DFT results

Tm4B6O15 (space group C2/c) by r2SCAN => mass density 7.09 g/cm³, decomposition energy (negative if stable) 37 meV/atom